Simulation summary

When the Be-Li pair (Be$_{\mathrm{Ga}}$–Li$_{\mathrm{i}}$) in zinc-blende gallium arsenide in F-43m (charge 0, atom: As with 1 Be at 2.35 Å, 3 Ga at 2.46 to 2.49 Å and 1 Li at 2.68 Å, 2.3 Å from the defect) is calculated with DFT (r2SCAN), the Bader charge of As (ground state) is -0.99 e and the change in the Bader charge of As (from the perfect crystal) is -0.32 e.